Calculated properties

[LDA] MgZnSSe [Pm, monoclinic], gallium replacing zinc (next to 1 S and 3 Se), dopant: Ga, 12.5% (remark: doubtful: the moment doesn't fit the electron count, so bands are partly filled on this k-mesh): net spin moment of the cell = 0.823 μB, largest spin moment on one atom = 0.166 μB
[HSE] CsRbV2N4 [F-43m, cubic] (remark: doubtful): hole mass (harmonic mean over directions) = 0.288 m_e
[r²SCAN] Ta5Mo [P-3m1, trigonal], tungsten replacing molybdenum, 1 in every 6 substituted: lattice constant a = 4.633 Å, lattice constant c = 5.682 Å, mean distance from the doped site to its 8 nearest neighbours = 2.828 Å, change in volume per atom = 0.017 %
[r²SCAN] Rh4As4Te3Se [R3]: transverse speed of sound in a polycrystal = 3.179 km/s, elastic Debye temperature = 390.4 K
[GGA-PBEsol] In4N2PAs [P3m1, trigonal], germanium replacing phosphorus, 1 in every 4 substituted: density of states within about 0.4 eV of the Fermi level = 0.163 states/eV per atom
[HSE] Fe3AlGe [R-3m, rhombohedral], (10-11)-oriented surface, film 16.8 angstroms in thickness (remark: doubtful: it includes the strain energy of another functional's geometry): surface energy = 1.83 J/m2
[r²SCAN] Sr2IrCoSi2 [P-4m2, tetragonal], iron replacing iridium, 1 in every 4 substituted: lattice constant a = 3.994 Å, lattice constant c = 8.928 Å, mean distance from the doped site to its 4 nearest neighbours = 2.224 Å, change in volume per atom = -0.636 %
[GGA-PBEsol] ZrPt3Al2 [P63/mmc], Ni substituting for Al, 1 in 12 (remark: doubtful): substitution energy = 1.43 eV
[BEEF-vdW] ordered Ba0.5Sr0.5 [P63/mmc, hexagonal]: density of states within about 0.4 eV of the Fermi level = 1.593 states/eV per atom
[HSE] SrCaZnPAs [Cmc21], neutral P vacancy, 30-atom cell, from the pure elements (remark: doubtful: it includes the strain energy of another functional's geometry): defect formation energy = 3.69 eV
[r2SCAN+rVV10+SOC] HfZr2C3 [P-3m1], (10-10) surface, 14.2 Å film: work function = 3.65 eV
[LDA] CuNi5Se8 [F-43m]: energy of formation = -0.32 eV/atom